DFT results

CaBiO2Cl (space group P21/m) by r²SCAN → Bi 6s electron count per atom (filled states) 1.7, normalized first moment of the occupied Bi 6s projected density of states about the VBM -7.98 eV, Bi 6p electron count per atom (filled states) 1.5, normalized first moment of the occupied Bi 6p projected density of states about the VBM -2.88 eV, O 2p electron count per atom (filled states) 5.1, normalized first moment of the occupied O 2p projected density of states about the VBM -1.81 eV
cubic NiPb₂TeO₆ (space group Fm-3m) by r2SCAN+U → Te 5s electron count per atom (filled states) 0.7, normalized first moment of the occupied Te 5s projected density of states about the VBM -9.49 eV, Te 5p electron count per atom (filled states) 1.2, normalized first moment of the occupied Te 5p projected density of states about the VBM -5.60 eV, O 2p electron count per atom (filled states) 5.1, normalized first moment of the occupied O 2p projected density of states about the VBM -2.26 eV
orthorhombic Ag₂Y (space group Imma) by r²SCAN → Y 4d electron count per atom (filled states) 2.1, occupied Y 4d band center relative to the Fermi level -2.08 eV, Ag 4d electron count per atom (filled states) 9.8, occupied Ag 4d band center relative to the Fermi level -5.16 eV
Tutton salt Tl₂Cu(SeO₄)₂·6H₂O by r2SCAN+U → H 1s electron count per atom (filled states) 0.4, normalized first moment of the occupied H 1s projected density of states about the VBM -7.16 eV, Se 4p electron count per atom (filled states) 1.4, normalized first moment of the occupied Se 4p projected density of states about the VBM -5.50 eV, O 2p electron count per atom (filled states) 4.9, normalized first moment of the occupied O 2p projected density of states about the VBM -3.21 eV
Ti4ZnGaN2 (space group P-6m2) by r²SCAN → Ti 3d electron count per atom (filled states) 2.8, occupied Ti 3d band center relative to the Fermi level -2.45 eV, Zn 3d electron count per atom (filled states) 9.9, occupied Zn 3d band center relative to the Fermi level -6.98 eV, Ga 4s electron count per atom (filled states) 1.2, occupied Ga 4s band center relative to the Fermi level -6.30 eV
triclinic C₁₈H₁₈O₂ (space group P-1) by r2SCAN+rVV10 → C 2p electron count per atom (filled states) 2.9, normalized first moment of the occupied C 2p projected density of states about the VBM -4.13 eV, H 1s electron count per atom (filled states) 0.7, normalized first moment of the occupied H 1s projected density of states about the VBM -5.10 eV, O 2p electron count per atom (filled states) 4.6, normalized first moment of the occupied O 2p projected density of states about the VBM -4.39 eV
orthorhombic NiHf₂Si₃ (space group Fmmm) by r²SCAN → Hf 5d electron count per atom (filled states) 3.3, occupied Hf 5d band center relative to the Fermi level -3.12 eV, Ni 3d electron count per atom (filled states) 8.9, occupied Ni 3d band center relative to the Fermi level -2.88 eV, Si 3p electron count per atom (filled states) 3.0, occupied Si 3p band center relative to the Fermi level -4.76 eV
tetragonal SnNb₅Ta₂ (space group I4/mmm) by r²SCAN → Ta 5d electron count per atom (filled states) 3.9, occupied Ta 5d band center relative to the Fermi level -1.76 eV, Nb 4d electron count per atom (filled states) 4.3, occupied Nb 4d band center relative to the Fermi level -1.77 eV, Sn 5s electron count per atom (filled states) 1.2, occupied Sn 5s band center relative to the Fermi level -8.33 eV
monoclinic Pu₂BiNa₃S₆ (space group C2/m) by r²SCAN → Bi 6s electron count per atom (filled states) 2.0, normalized first moment of the occupied Bi 6s projected density of states about the VBM -10.40 eV, Bi 6p electron count per atom (filled states) 2.1, Pu 6d electron count per atom (filled states) 2.0, Pu 5f electron count per atom (filled states) 5.3, normalized first moment of the occupied Pu 5f projected density of states about the VBM -0.59 eV
monoclinic CoFe₃As₈ (space group P2/m) by r²SCAN → As 4p electron count per atom (filled states) 3.4, occupied As 4p band center relative to the Fermi level -3.96 eV
Ir4GeSi3 (space group Pm) by r²SCAN → Ir 5d electron count per atom (filled states) 8.1, occupied Ir 5d band center relative to the Fermi level -3.27 eV, Ge 4s electron count per atom (filled states) 1.4, occupied Ge 4s band center relative to the Fermi level -9.54 eV, Ge 4p electron count per atom (filled states) 2.7, occupied Ge 4p band center relative to the Fermi level -4.48 eV
orthorhombic In₂La (space group Imma) by r²SCAN → La 5d electron count per atom (filled states) 2.2, occupied La 5d band center relative to the Fermi level -1.70 eV, La 4f electron count per atom (filled states) 0.1, occupied La 4f band center relative to the Fermi level -1.29 eV, In 5s electron count per atom (filled states) 1.1, occupied In 5s band center relative to the Fermi level -5.77 eV